Sr7Al6HfO18 (R-3)
functional: a fit to the RPA's screening (on r2SCAN's bands)
range-separation parameter: 1.38 Å⁻¹

O7Sn4 (P42/m)
functional: a fit to the RPA's screening (on r2SCAN's bands)
range-separation parameter: 1.33 Å⁻¹

CaMg2P2 (P-3m1)
functional: a fit to the RPA's screening (on r2SCAN's bands)
range-separation parameter: 1.20 Å⁻¹

BaBr3Na (Pnma)
functional: a fit to the RPA's screening (on r2SCAN's bands)
range-separation parameter: 1.19 Å⁻¹

MoSSe3W (P3m1)
functional: a fit to the RPA's screening (on r2SCAN's bands)
range-separation parameter: 1.36 Å⁻¹

AlBe2F7 (R-3)
functional: a fit to the RPA's screening (on r2SCAN's bands)
range-separation parameter: 1.46 Å⁻¹

BaSiBr (I-4)
functional: a fit to the RPA's screening (on r2SCAN's bands)
range-separation parameter: 1.10 Å⁻¹

C2Mg (P42/mnm)
functional: a fit to the RPA's screening (on r2SCAN's bands)
range-separation parameter: 1.33 Å⁻¹

Al2HfO9Ti2 (R-3c)
functional: a fit to the RPA's screening (on r2SCAN's bands)
range-separation parameter: 1.46 Å⁻¹

B2O3 (Pbcn)
functional: a fit to the RPA's screening (on r2SCAN's bands)
range-separation parameter: 1.57 Å⁻¹

AsGaSi4 (P212121)
functional: a fit to the RPA's screening (on r2SCAN's bands)
range-separation parameter: 1.19 Å⁻¹

Al2GaInSb4 (P-42m)
functional: a fit to the RPA's screening (on r2SCAN's bands)
range-separation parameter: 1.13 Å⁻¹